DFT results

## ZrNiC [P-62m]
DFT-r2SCAN results
density of states at the Fermi energy: 0.19 per eV per atom

## LuRhIn5 [P4/mmm]
DFT-r2SCAN results
density of states at the Fermi energy: 0.31 per eV per atom

## Ca2Pd2Hg [Immm]
DFT-r2SCAN results
density of states at the Fermi energy: 0.41 per eV per atom

## Zr2CoIr3Si4 [P-4m2]
DFT-r2SCAN results
density of states at the Fermi energy: 0.44 per eV per atom

## Ca4RuGa [C2/c]
DFT-r2SCAN results
density of states at the Fermi energy: 0.37 per eV per atom

## Sr2ScP2 [Ibam]
r2SCAN+rVV10 results
density of states at the Fermi energy: 0.29 per eV per atom

## Zr3MnRh2 [Cmmm]
DFT-r2SCAN results
density of states at the Fermi energy: 0.85 per eV per atom

## Mn3Co [P4/mmm]
DFT-r2SCAN results
density of states at the Fermi energy: 0.38 per eV per atom